First-principles data

At the DFT (r2SCAN) level, Cs2RuI6 (space group Fm-3m) shows a theoretical Eg of 0.00 eV.
At the HSEsol level, Hf4ZnSn (space group P4/nmm) (2 + 2 superlattice) shows a theoretical Eg of 0.00 eV.